Calculated properties

Task: estimate the HSE06 hybrid DFT result for Ti replacing Zr (next to 4 Hf, 4 Zn and 4 Zr) in HfZr4Zn3 (P4/mmm) (1 in 16) (remark: doubtful: it includes the strain energy of another functional's geometry).
Answer: substitutional energy 0.25 eV

Task: estimate the OFR2 result for Mo replacing Pt in L12 TiPt3 (Pm-3m) (1 in 24) (remark: doubtful: it includes the strain energy of another functional's geometry).
Answer: substitutional energy 0.81 eV

Q: What does HSE06 hybrid DFT give for Cd replacing Bi in Zr2BiAs (P6_3/mmc) (1 in 8)?
A: The substitutional energy is 1.93 eV.

Q: What does DFT-LDA give for Ta substituting for Ti in Mg2ZrTiO6 (P4mm) (1 in 4) (remark: doubtful: it includes the strain energy of another functional's geometry)?
A: The substitutional energy is 1.56 eV.

Q: What does r2SCAN meta-GGA give for Ag replacing Mg (4-fold site) in magnesium boron nitride (Mg3BN3) (P4/mmm) (1 in 24)?
A: The substitutional energy is 3.66 eV.

Task: estimate the HSE06 hybrid DFT result for Bi replacing Ba (10-fold site) in tribarium silicate (Ba3SiO5) (I4/mcm) (1 in 12) (remark: doubtful: it includes the strain energy of another functional's geometry).
Answer: substitutional energy 5.31 eV

Task: estimate the PET-OMat-S (machine-learned potential) result for Sc substituting for Ti in TiNbGe (P4/nmm) (1 in 8).
Answer: substitutional energy 0.72 eV

Q: What does DFT (PBEsol) give for Si replacing C in Ti6CSb2 (P-62m) (1 in 6)?
A: The substitutional energy is -0.99 eV.

Task: estimate the WC result for Ga replacing Zn (site 2 of 3) in ordered Cd0.5Zn0.5S0.5Se0.5 (Pmm2) (1 in 6) (remark: doubtful: it includes the strain energy of another functional's geometry).
Answer: substitutional energy 1.16 eV

Task: estimate the SevenNet-l3i5 (machine-learned potential) result for P replacing C (site 1 of 3) in Y4C5 (Pbam) (1 in 20).
Answer: substitutional energy -1.78 eV

Q: What does HSE06+D3(BJ) give for Te replacing Se (site 2 of 6) in HfZrTaSe6 (P3m1) (1 in 24) (remark: doubtful: it includes the strain energy of another functional's geometry)?
A: The substitutional energy is 1.00 eV.

Q: What does vdW-DF-cx give for Si substituting for Se in Cu2ZnSnSe4 (I-42m) (1 in 16) (remark: doubtful: it includes the strain energy of another functional's geometry)?
A: The substitutional energy is 2.08 eV.

Task: estimate the r2SCAN+SOC result for Se replacing As (site 4 of 5) in ordered In0.875Ga0.125As0.625Sb0.375 (Pm) (1 in 10) (remark: doubtful: it includes the strain energy of another functional's geometry).
Answer: substitutional energy 0.05 eV

Q: What does r2SCAN meta-GGA give for Gd substituting for La in delafossite LaCuO2 (R-3m) (1 in 13) (remark: doubtful: it includes the strain energy of another functional's geometry)?
A: The substitutional energy is 0.15 eV.

Task: estimate the AM05 result for S substituting for As (next to 4 In) in In7GaP4As4 (Pmm2) (1 in 8) (remark: doubtful: it includes the strain energy of another functional's geometry).
Answer: substitutional energy -0.25 eV

Task: estimate the r2SCAN meta-GGA result for Hf replacing Nb (site 2 of 2) in Ti2WNb2C5 (R3m) (1 in 8).
Answer: substitutional energy -0.79 eV

Task: estimate the DFT (PBEsol) result for In replacing Sc in BaScO3 (Pm-3m) (1 in 8).
Answer: substitutional energy 5.19 eV

Q: What does MACE-MPA-0 (machine-learned potential) give for Al replacing As in Pd7ZnAs2Te2 (I4/mmm) (1 in 4)?
A: The substitutional energy is -0.08 eV.

Task: estimate the DFT (PBEsol) result for Sn replacing Zr (next to 6 N) in Hf2Zr2CN3 (P3m1) (1 in 8).
Answer: substitutional energy 6.31 eV

Q: What does vdW-DF2 give for Al replacing Cd (site 5 of 7) in Cd7STe6 (R3m) (1 in 21) (remark: doubtful: it includes the strain energy of another functional's geometry)?
A: The substitutional energy is -0.49 eV.

Task: estimate the rVV10 result for Si replacing C in Hf4C2SbTe (P-6m2) (1 in 8).
Answer: substitutional energy 1.56 eV

Q: What does r2SCAN meta-GGA give for Ge replacing P (site 3 of 4) in In4Al3P4As3 (Cm) (1 in 12)?
A: The substitutional energy is 1.95 eV.

Task: estimate the PET-MAD-S 1.6 (machine-learned potential) result for In replacing Ge in Ti4GeN2 (Cmcm) (1 in 6).
Answer: substitutional energy 1.77 eV

Task: estimate the PET-OMat-S (machine-learned potential) result for Cu replacing Ni in Rh2NiAl (Fm-3m) (1 in 8).
Answer: substitutional energy -0.18 eV